Simulation summary

1. zirconium ruthenium carbide ZrRu3C [#221], (100)-oriented surface: RPBE N adsorption energy (RPBE) -1.49 eV
2. YMgAlGeO6 [C2/c]: HSE06 calculated smallest direct band-gap energy Eg,dir 5.48 eV, calculated SOC-corrected band gap 5.48 eV
3. Sc5As4S2 [#12]: r²SCAN mass per unit volume 4.18 g cm⁻³, E_compound − E_competing phases 136 meV per atom, E_coh 5.00 eV per atom, electronic DOS g(EF) 0.36 per eV per atom
4. Cs2NaAs [Cmcm], (111) surface: r2SCAN+rVV10 surface energy per unit area 0.35 J m⁻²
5. CdSmRaPSe2 [#63]: r2SCAN+rVV10 (remark: 4f levels left out) calculated smallest direct band-gap energy Eg,dir 1.13 eV
6. lanthanum copper antimonide La3Cu3Sb4 [#220]: HSE06 calculated smallest direct band-gap energy Eg,dir 0.57 eV, calculated SOC-corrected band gap 0.42 eV
7. Ti4Sb3O2 [#123]: r²SCAN calculated energy band gap 0.00 eV
8. titanium niobium molybdenum telluride TiNb4Mo3Te [#129]: rev-vdW-DF2 cell volume per atom 17.8 Å^3/atom
9. ordered Ga0.25Al0.75Sb0.5As0.5 [#115]: r2SCAN+rVV10 mass per unit volume 4.40 g cm⁻³, E_compound − E_competing phases 30 meV per atom, E_coh 3.63 eV per atom
10. β-strontium cyanamide [#166]: HSE06 calculated smallest direct band-gap energy Eg,dir 5.42 eV
11. intermetallic Mg2NiRh [#225]: r²SCAN modulus of elasticity in shear 61 GPa, modulus of elasticity in tension 155 GPa
12. palladium bismuth sulfide Pd3Bi2S2 [#199], neutral missing sulfur atom: r²SCAN total magnetic moment difference (cell with one vacancy minus perfect cell) 0.00 Bohr magnetons
13. copper beryllium aluminum oxide CuBe4AlO6 [#166], (11-20)-oriented surface: r2SCAN+U surface energy per unit area 1.52 J m⁻²
14. ZnRhF7 [Imma]: r²SCAN (remark: the magnetic order is undecided) net spin moment 0.22 μB/atom
15. dysprosium osmium oxide Dy6OsO12 [#148], (0001)-oriented surface: band alignment (HSE06, as a correction to r2SCAN+rVV10) (remark: 4f levels left out) minimum band offset relative to CdTe (HSE06) -0.24 eV, VBO for holes coming from CdTe (HSE06, most stable face) 0.03 eV, E_CBM − E_CBM(CdTe) for the most stable facet in HSE06 -0.24 eV
16. nickel indium nitride Ni3InN [#63]: r²SCAN net spin moment 0.00 μB/atom